t-phase HfO2 (space group P42/nmc) with 12.5 cation% Sc and 6.25 cation% W, stress-free, one quasi-random Hf26Sc4W2O64 cell by PBEsol (remark: not checked against measurements; the tetragonal cell is distorted, and is tetragonal only on average) -> direction-averaged optical permittivity 5.26
polar orthorhombic (Pca21) ZrO2 with Y on 3.12% of the cation sites, Gd on 3.12% of the cation sites and compensating vacancies on 1.56% of the O sites, stress-free, one quasi-random Zr30YGdO63 cell by HSE06 (remark: not checked against measurements) -> direction-averaged optical permittivity 4.61
t-phase HfO2 (space group P42/nmc) with 6.25 cation% Al and 3.12 cation% Mo, stress-free, one quasi-random Hf29Al2MoO64 cell by LDA (remark: not checked against measurements; the tetragonal cell is distorted, and is tetragonal only on average; the atoms moved further after the cell was relaxed, which leaves some stress) -> direction-averaged optical permittivity 5.18
tetragonal (P42/nmc) Hf0.75Zr0.25O2 with Ca on 3.12% of the cation sites and compensating vacancies on 1.56% of the O sites, stress-free, one quasi-random Hf23Zr8CaO63 cell by PBEsol (remark: not checked against measurements) -> direction-averaged optical permittivity 5.22